First-principles data

Calculations on the reaction RuO4 → RuO3* + O* at a full inhibitor layer of hexanethiol (bound by HexSH → C6H13S* + ½ H2; 5.7 per nm²), less one molecule per cell, on clean Ru(0001) (1.57 nm² surface unit cell, gas-phase pressure of 10 Pa) with transition-state theory on rev-vdW-DF2//r²SCAN+rVV10 (remark: not checked against measurements; an unconfirmed saddle; its electronic state is in doubt; with estimated vibrations) yield a common logarithm of the forward reaction rate coefficient (per second, from the adsorbed state) at 250 °C of 12.3.
Calculations on a Ga atom (bonded to 4 O; 3.95 Å from the defect) at interstitial H (charge +1; as a hydroxyl; nearest metals In at 2.4 Å, Ga at 2.5 Å, In at 2.6 Å, Ga at 3.0 Å and Ga at 3.4 Å) in amorphous In-Ga oxide (In:Ga = 1:5) with r²SCAN (remark: not checked against measurements; a learned potential made the glass; without the cell's charged background, about 0.2 eV higher per unit of positive charge; with the core hole its sign may differ) yield a Ga 1s binding energy shift in the initial-state approximation, relative to the Ga mean in the pristine film of 0.02 eV and an initial-state Ga 1s core-level shift (CLS) from the same atom's binding energy in the pristine structure of 0.01 eV.
With PBEsol on r²SCAN+rVV10 geometries, we obtain for Zr-doped CaTiO3 perovskite (6 Zr replacing Ti per 8 f.u.) (single stress-free SQS cell, P21, axes a_pc ≤ b_pc ≤ c_pc) (remark: not checked against measurements) an average titanium Born charge along a of 6.00 e, a mean titanium dynamical effective charge along the b axis of 5.84 e, an average Born effective charge of Ti along the c axis of 5.40 e, an average oxygen Born charge along a of -2.82 e, a mean oxygen dynamical effective charge along the b axis of -2.80 e and an average Born effective charge of O along the c axis of -2.68 e.
Calculations on a surface Rh atom (bonded to 9 Rh, and to Ru of the adsorbate; level with the adsorbate-free surface's top heavy atom; one of 2 alike) beside intact adsorbed Ru(EtCp)2 on clean Rh(111) (surface concentration Γ = 1.01 nm⁻²) with r²SCAN on r²SCAN+rVV10 geometries (remark: partly dissociated, with a bond stretched by over 18%) yield an atoms-in-molecules (AIM) charge on Rh in the ground state of -0.07 e, a Q_Bader of Rh (final state, incl. core-hole charge) of -0.18 e and a spread of initial-state Rh 3d5/2 binding-energy shifts over like sites (maximum minus minimum) of 0.08 eV.
Calculations on the ligand transfer F* + SiHCl(CH3)2 → Cl* + SiHF(CH3)2, which hands Cl to a top Al atom (originally bonded to 2 O and 2 F) on F-covered amorphous Al2O3 (7.2 F atoms/nm²) (surface unit cell of 1.11 nm²) with r²SCAN+rVV10 (remark: one patch of a glass that a learned potential made; the surface is metastable, as it has a lower form) yield a ZPE(TS) − ZPE(adsorbed state) of -0.03 eV, a difference in zero-point vibrational energy between the transition state and the separated reactants of 0.03 eV, a ZPE contribution to the adsorption energy of the unreacted adsorbed state of 0.06 eV and a ΔZPE of reaction (separated reactants → separated products) of 0.00 eV.
With r²SCAN ΔSCF on r²SCAN+rVV10 geometries, we obtain for a surface Hf atom (bonded to 6 O, and to O of the adsorbate; 1.8 Å below the adsorbate-free surface's top heavy atom; one of 2 alike) beside reacted acetic acid (split into C2H3O2 (on Hf) and H (on O)) on surface-hydroxylated m-HfO2(-111) (2.3 OH_t and 2.3 OH_br per nm²) (surface concentration Γ = 0.76 nm⁻²) (remark: its lab check passed, but had no case like this; other products may be lower; less sure for a transition metal in a compound) a Hf 4f7/2 BE shift from the substrate signal of 0.12 eV, an initial-state component of the Hf 4f7/2 binding energy shift with respect to the substrate line of 0.05 eV and a final-state term of ΔE_B(Hf 4f7/2) relative to the substrate peak of 0.07 eV.
With r²SCAN-D4//ωB97X-D3(BJ), we obtain for gaseous Mo(Me-amd)⁻ (septet, anion of: (N,N'-dimethylacetamidinato)molybdenum) (remark: a ground state's spin is unsure) an E_el(quintet) − E_el(septet) of 0.33 eV.
With PBEsol on rescaled r²SCAN geometries, we obtain for an unsupported 0.84-nm-thick nanosheet with (001) faces, made of orthorhombic NiSi [Pnma] (12-atomic-layer slab, Si-terminated on both sides, unrelaxed spacing of 0.59 Å to the subsurface Ni layer) (remark: this method missed its lab check on elements' work functions) a Φ of 4.50 eV.
Calculations on a Ga atom (bonded to 4 O at 1.84 to 1.88 Å) in amorphous In-Ga-Zn oxide (In:Ga:Zn = 4:2:3) (defect-free, quenched sample 2) with HSE06 on r²SCAN geometries (remark: such values missed their lab check; a learned potential made the glass) yield a ⁷¹Ga C_Q of -8.5 MHz.
With r²SCAN-D4//ωB97X-D3(BJ), we obtain for the gas-phase dissociative ionization e⁻ + RhCp(C4H6) → RhCp⁺ + 1,3-C4H6 + 2 e⁻ (ligand: butadiene) (remark: not checked against measurements) a thermochemical threshold E_th(0 K) of 10.01 eV.
With r²SCAN+rVV10, we obtain for a free-standing Hf0.5Zr0.5O2 slab (parent phase: tetragonal P42/nmc, orientation: (101), cation layers: 5) (indices based on a 3.6 × 3.6 × 5.2 Å unit cell, layered Hf/Zr ordering, 3 adsorbed H2O per face, 45 Å² surface cell) (remark: not checked against measurements; it may have no barrier to the lower form; sensitive to the arrangement of H; only metastable) an average cation Bader charge in cation layer 1 (counted from the surface with the higher vacuum level) of 2.68 e, an average cation Bader charge in cation layer 2 (counted from the surface with the higher vacuum level) of 2.68 e, an average cation Bader charge in cation layer 3 (counted from the surface with the higher vacuum level) of 2.68 e, an average cation Bader charge in cation layer 4 (counted from the surface with the higher vacuum level) of 2.68 e and an average cation Bader charge in cation layer 5 (counted from the surface with the higher vacuum level) of 2.67 e.
Calculations on P on S's site beside a vacancy of S in the same plane in free-standing monolayer 2H-MoS2 with rev-vdW-DF2 (remark: not checked against measurements) yield a binding energy of the complex for neutral defects (isolated defects minus complex) of 0.13 eV.
Calculations on SiHN(CH3)2* → N(CH3)2* + SiH* on Si-terminated CoSi2(111) with r²SCAN+rVV10//rev-vdW-DF2 (remark: the same calculation in rev-vdW-DF2 missed its lab check) yield an activation energy from the adsorbed reactant of 0.44 eV.
With LAK on r²SCAN geometries, we obtain for a Zn atom (bonded to 5 O; 3.99 Å from the defect) at an O vacancy holding two H (charge +2; as one H on metal and a hydroxyl; the missing O was bonded to 2 In, 1 Ga and 1 Zn; nearest metals Ga at 1.7 Å, In at 2.2 Å, Zn at 2.6 Å, In at 2.7 Å and Ga at 3.7 Å) in amorphous mixed oxide of indium, gallium and zinc in the atomic proportions 1:3:2 (remark: such values missed their lab check; a learned potential made the glass) a nuclear quadrupole coupling constant C_Q of ⁶⁷Zn of 16.0 MHz.
Calculations on Al-substituting Rh at the [001] symmetric tilt Σ5 (310) grain boundary in CsCl-type RhAl (one antisite per 0.84 nm² of boundary area) with r²SCAN (remark: not checked against measurements) yield a min E_seg vs. substitutional solute in bulk RhAl (E_seg < 0: segregation favored) of -1.03 eV.
With PBE0-D3(BJ)//ωB97X-D3(BJ), we obtain for the gas-phase dissociative electron attachment e⁻ + GaMe(NHMe) → GaMe + NHMe⁻ (remark: not checked against measurements) a thermochemical threshold E_th(0 K) of 1.53 eV.